alpha-Ga$_{2}$O$_{3}$ [R$\bar{3}$c], Cr$_{\mathrm{Ga}}$ defect, neutral, 3 unpaired electrons, averaged over directions by PBEsol (partly with r²SCAN force constants) + T-matrix and Boltzmann transport (remark: the same calculation in r2SCAN missed its lab check; leaves out scattering by the defect's spin or reorientation) -> critical defect concentration for a 10% drop in κ$_{L}$ at 300 K 6e+20 cm⁻³
4H-CSi, Pt$_{\mathrm{i}}$ defect, 4H polytype, neutral, averaged over directions by PBEsol (partly with r²SCAN force constants) + T-matrix and Boltzmann transport (remark: the same calculation in r2SCAN missed its lab check; from a small supercell, whose images affect the defect strongly) -> critical defect concentration for a 10% drop in κ$_{L}$ at 300 K 8.3e+17 cm⁻³, critical defect concentration for a 50% drop in κ$_{L}$ at 300 K 1.5e+19 cm⁻³
c-Si, Cu$_{\mathrm{i}}$ defect, neutral, 1 unpaired electron by r²SCAN + T-matrix and Boltzmann transport (remark: this method missed its lab check; leaves out scattering by the defect's spin or reorientation; sensitive to a small gap between the defect's levels) -> critical defect concentration for a 10% drop in κ$_{L}$ at 300 K 3.7e+18 cm⁻³, critical defect concentration for a 50% drop in κ$_{L}$ at 300 K 9.2e+19 cm⁻³